We ran DFT-PBEsol on Al2Ti2O7 [C2/c] (+2.25% uniaxial strain along [001]) (remark: doubtful) and found that its reciprocal of the direction-averaged inverse hole effective mass is 2.586 m_0. We ran DFT-PBEsol on Li2ThBi2 [P-3m1, trigonal] and found that its reciprocal of the direction-averaged inverse hole effective mass is 0.259 m_0.